Simulation summary

When a pair made of a copper interstitial defect and a barium substitutional on hafnium (Cu_{i}–Ba_{Hf}) in monoclinic HfO2 (q = -1) is calculated with r2SCAN meta-GGA, the Bader charge of O (one atom 3.8 Å from the defect's centre) is -1.36 e, the Bader charge of O (one atom 3.9 Å from the defect's centre) is -1.33 e, the Bader charge of O (one atom 4.3 Å from the defect's centre) is -1.34 e and the Bader charge of O (one atom 5.7 Å from the defect's centre) is -1.29 e.